PtCrTi2 (P4/mmm)
functional: DFT (r2SCAN)
product of resistivity and electron mean free path along the least favourable axis: 23.4 ×10⁻¹⁶ Ω m²
transport spin polarization: -17 %

Ca2AuZn6 (P-3m1)
functional: DFT (r2SCAN)
product of resistivity and electron mean free path along the least favourable axis: 14.4 ×10⁻¹⁶ Ω m²

FeIr4Ga3 (P4/mmm)
functional: DFT (r2SCAN)
product of resistivity and electron mean free path along the least favourable axis: 23.4 ×10⁻¹⁶ Ω m²
transport spin polarization: 67 %

Fe2AlSi (P4/mmm)
functional: DFT (r2SCAN)
product of resistivity and electron mean free path along the least favourable axis: 8.62 ×10⁻¹⁶ Ω m²
transport spin polarization: -14 %